First-principles data

Crystal & Method & Remark & Result \\
\hline
amorphous Ge$_9$As$_{39}$Se$_{52}$ (at.%) & r2SCAN with HSE06's shift & a learned potential made the glass; this method failed a lab check: Tauc gap, between like materials & calculated Tauc gap energy E$_T$ 1.51 eV \\
amorphous ZnO-In$_2$O$_3$ (molar ratio 82.4:17.6) & r²SCAN & a learned potential made the glass & ε(0) 13.1 \\
amorphous Ta$_2$O$_5$–ZrO$_2$ (77 mol% Ta$_2$O$_5$, 23 mol% ZrO$_2$) & r2SCAN+rVV10 & a learned potential made the glass & mass density (ρ) 7.261 g/cm3; mean bond distance 1.978 Å; energy of formation ΔE$_f$ -3.09 eV per atom \\
amorphous Si85Sr15 oxynitride with 52% N & r2SCAN with HSE06's shift & a learned potential made the glass & calculated Tauc gap energy E$_T$ 5.03 eV; n(633 nm) 1.785 \\
amorphous In40Sn37Zn23 oxide & r2SCAN+rVV10 & a learned potential made the glass & mass density (ρ) 6.638 g/cm3; E 117 GPa; average cation coordination number 5.57; mean bond distance 2.102 Å; energy of formation ΔE$_f$ -1.75 eV per atom \\
amorphous In$_2$O$_3$–HfO$_2$–SnO$_2$ (44.9 mol% In$_2$O$_3$, 43.5 mol% HfO$_2$, 11.6 mol% SnO$_2$) & r²SCAN & a learned potential made the glass & ε(0) 15.8 \\
amorphous As$_{35}$Sb$_{31}$Se$_{34}$ (at.%) & r2SCAN+rVV10 & a learned potential made the glass & mass density (ρ) 5.223 g/cm3; E 23.0 GPa; mean coordination number 2.72; mean bond distance 2.609 Å; energy of formation ΔE$_f$ -0.0222 eV per atom \\
amorphous Al$_2$O$_3$–Ta$_2$O$_5$ (55 mol% Al$_2$O$_3$, 45 mol% Ta$_2$O$_5$) & a learned potential & - & mass density (ρ) 5.327 g/cm3; atomic number density ρ$_0$ 74.26 atoms/nm³; average cation coordination number 4.922 \\
amorphous Ge$_{27}$Si$_{20}$Te$_{53}$ (at.%) & r2SCAN with HSE06's shift & a learned potential made the glass; this method failed a lab check: Tauc gap, between like materials & calculated Tauc gap energy E$_T$ 0.708 eV \\
amorphous Al$_{0.57}$Y$_{0.33}$Hf$_{0.1}$O$_{0.76}$N$_{0.53}$ & r²SCAN & a learned potential made the glass & ε(0) 15.1 \\
amorphous La$_2$O$_3$–ZrO$_2$–Nb$_2$O$_5$ (42 mol% La$_2$O$_3$, 47.3 mol% ZrO$_2$, 10.7 mol% Nb$_2$O$_5$) & r2SCAN+rVV10 & a learned potential made the glass & mass density (ρ) 5.771 g/cm3; E 97.2 GPa; average cation coordination number 6.56; mean bond distance 2.318 Å; energy of formation ΔE$_f$ -3.61 eV per atom \\
amorphous Si44Ti30Nb26 oxide & r2SCAN+rVV10 & a learned potential made the glass & mass density (ρ) 3.197 g/cm3; E 75.5 GPa; average cation coordination number 4.64; mean bond distance 1.794 Å; energy of formation ΔE$_f$ -2.99 eV per atom \\
amorphous Sb$_{27}$Te$_{73}$ (at.%) & r2SCAN+rVV10 & a learned potential made the glass & mass density (ρ) 5.840 g/cm3; E 20.0 GPa; mean coordination number 2.54; mean bond distance 2.889 Å; energy of formation ΔE$_f$ 0.0359 eV per atom \\
amorphous Si57C43 at 2.564 g/cm³ & r2SCAN with HSE06's shift & a learned potential made the glass; this method failed a lab check: refractive index & n(633 nm) 3.251 \\
amorphous HfO$_2$–ZrO$_2$–Ta$_2$O$_5$ (71.3 mol% HfO$_2$, 22.3 mol% ZrO$_2$, 6.4 mol% Ta$_2$O$_5$) & r²SCAN & a learned potential made the glass & ε(0) 20.5 \\
amorphous Ge$_{27}$Se$_{73}$ (at.%) & r2SCAN with HSE06's shift & a learned potential made the glass & n(1550 nm) 2.401 \\
amorphous Ge40As21Se39 & r2SCAN with HSE06's shift & a learned potential made the glass; this method failed a lab check: Tauc gap, between like materials & calculated Tauc gap energy E$_T$ 0.824 eV \\
amorphous Sn65Al19Si16 oxide & r2SCAN+rVV10 & a learned potential made the glass & mass density (ρ) 5.338 g/cm3; E 114 GPa; average cation coordination number 5.32; mean bond distance 1.971 Å; energy of formation ΔE$_f$ -2.14 eV per atom \\
amorphous SnO$_2$–ZnO–Ga$_2$O$_3$ (68.4 mol% SnO$_2$, 26.3 mol% ZnO, 5.3 mol% Ga$_2$O$_3$) & r²SCAN & a learned potential made the glass & ε(0) 14.3 \\
amorphous Ge$_{39}$As$_{23}$Se$_{38}$ (at.%) & r2SCAN+rVV10 & a learned potential made the glass & mass density (ρ) 4.708 g/cm3; E 29.8 GPa; mean coordination number 3.02; mean bond distance 2.460 Å; energy of formation ΔE$_f$ -0.0630 eV per atom \\
amorphous In51Sn28Si21 oxide & r²SCAN & a learned potential made the glass & ε(0) 12.8 \\
amorphous Ge$_{24}$Sb$_{40}$Te$_{36}$ (at.%) & r2SCAN+rVV10 & a learned potential made the glass & mass density (ρ) 5.853 g/cm3; E 30.0 GPa; mean coordination number 3.02; mean bond distance 2.801 Å; energy of formation ΔE$_f$ 0.0777 eV per atom \\
amorphous As35Se34S31 & r2SCAN+rVV10 & a learned potential made the glass & mass density (ρ) 3.791 g/cm3; E 14.9 GPa; mean coordination number 2.35; mean bond distance 2.345 Å; energy of formation ΔE$_f$ -0.0390 eV per atom \\
amorphous Hf63Zr25La12 oxynitride with 41% N & r2SCAN with HSE06's shift & a learned potential made the glass & calculated Tauc gap energy E$_T$ 3.32 eV; n(633 nm) 2.429 \\
amorphous SnO$_2$–ZnO–HfO$_2$–Ga$_2$O$_3$ (59.8 mol% SnO$_2$, 22.7 mol% ZnO, 14.4 mol% HfO$_2$, 3.1 mol% Ga$_2$O$_3$) & r2SCAN with HSE06's shift & a learned potential made the glass & n(633 nm) 2.052 \\
amorphous In$_2$O$_3$–GeO$_2$ (55 mol% In$_2$O$_3$, 45 mol% GeO$_2$) & r²SCAN & a learned potential made the glass & ε(0) 13.8 \\
amorphous Hf$_{0.58}$Zr$_{0.3}$Al$_{0.12}$O$_{0.91}$N$_{0.69}$ & r2SCAN+rVV10 & a learned potential made the glass & mass density (ρ) 8.118 g/cm3; E 157 GPa; average cation coordination number 5.90; mean bond distance 2.118 Å; energy of formation ΔE$_f$ -2.76 eV per atom \\
amorphous Hf95La5 oxide & r2SCAN+rVV10 & a learned potential made the glass & mass density (ρ) 9.205 g/cm3; E 140 GPa; average cation coordination number 6.42; mean bond distance 2.123 Å; energy of formation ΔE$_f$ -3.72 eV per atom \\
amorphous N$_{30}$Si$_{70}$ (ρ = 2.607 g/cm³) & r2SCAN+rVV10 & a learned potential made the glass & E 158 GPa; mean coordination number 3.69; mean bond distance 2.067 Å; energy of formation ΔE$_f$ -0.374 eV per atom; pressure P -0.53 GPa \\
amorphous ZnO-Ga$_2$O$_3$-In$_2$O$_3$ (molar ratio 80.2:15:4.8) & r2SCAN+rVV10 & a learned potential made the glass & mass density (ρ) 5.554 g/cm3; E 90.8 GPa; average cation coordination number 4.33; mean bond distance 1.975 Å; energy of formation ΔE$_f$ -1.69 eV per atom \\
amorphous In47Hf27Sn19W7 oxide & r²SCAN & a learned potential made the glass & ε(0) 17.4 \\
amorphous Al$_2$O$_3$–ZrO$_2$–HfO$_2$ (38.9 mol% Al$_2$O$_3$, 54.2 mol% ZrO$_2$, 6.9 mol% HfO$_2$) & r2SCAN with HSE06's shift & a learned potential made the glass & calculated Tauc gap energy E$_T$ 5.43 eV; n(633 nm) 1.930 \\